Simulation summary

monoclinic LiAg2NpCl8 (P2/m)
functional: r²SCAN+rVV10
Ag local moment: -0.21 μ_B
Np local moment: 2.83 μ_B

tetragonal SrPt2Sn2 (P4/nmm)
functional: DFT (r2SCAN)
⟨V_Bader⟩(Sr): 19.2 Å^3
⟨V_Bader⟩(Pt): 27.2 Å^3
⟨V_Bader⟩(Sn): 21.2 Å^3

FePd5Cu4 (P4/mmm)
functional: DFT (r2SCAN)
interband ε2 at 0.5 eV: 45
interband ε2 at 0.75 eV: 42
interband ε2 at 1 eV: 43
interband ε2 at 1.25 eV: 39
interband ε2 at 1.5 eV: 32
interband ε2 at 2 eV: 19

orthorhombic Sr4MgSi2N6 (Fddd)
functional: DFT (r2SCAN)
shortest Si–N distance: 1.73 Å
shortest Mg–N distance: 2.16 Å
shortest Sr–N distance: 2.51 Å

ScMoO4F (C2/m)
functional: DFT (r2SCAN)
shortest Mo–O distance: 1.76 Å
shortest Sc–F distance: 2.03 Å

tetragonal Sc3Zn2Al (P4/mmm)
functional: DFT (r2SCAN)
volume per atom: 19 Å^3/atom

orthorhombic copper strontium tin selenide (SrCu2SnSe4) (I222)
functional: r²SCAN with spin–orbit coupling
hole-band spin splitting: 0.00 meV
spin-splitting coefficient αVB: 0.11 eV Å
SOC-induced conduction-band spin splitting: 0.00 meV
coefficient α of the linear-in-k spin splitting in the conduction band: 0.13 eV Å

Na4MgSi2Se6 (C2)
functional: DFT (r2SCAN)
electron density-of-states effective mass: 1.3 m0
conduction band effective density of states Nc at 300 K: 3.6e+19 cm^-3
spacing of the two lowest CBs: 0.51 eV
hole effective mass mp*: 2.5 m0
hole density-of-states effective mass: 5.6 m0
Nv at 300 K: 3.3e+20 cm^-3